First-principles data

r2SCAN+U predicts that Gd1 Li1 O6 Ti2 (space group P21/m) has an energy of formation of -3.31 eV per atom.

r2SCAN+rVV10 gives Ba2 Ge1 Ni2 P1 (space group Pnma) an energy of formation of -0.78 eV per atom.

r2SCAN+U gives Cu2 Mn1 O3 (space group Cm) an energy of formation of -1.25 eV per atom.

r2SCAN predicts that Cl1 Pt4 Sb3 Te1 (space group Pm) has an energy of formation of -0.40 eV per atom.

r2SCAN predicts that Ca1 F5 Pu1 (space group P4/mmm) has an energy of formation of -4.13 eV per atom.

r2SCAN predicts that HfIr (space group Cmcm) has an energy of formation of -1.05 eV per atom. Experimentally, HfIr (phase not stated) has a formation enthalpy of -196.1 kJ/mol (crystal structure not reported).

r2SCAN+rVV10 predicts that MoOCl2 (space group C2/m) has an energy of formation of -1.57 eV per atom. Experiment gives it a formation enthalpy of -126 kcal/mol (298 K).

r2SCAN+U predicts that F6 Rb3 Ti1 (space group I4/mmm) has an energy of formation of -3.31 eV per atom.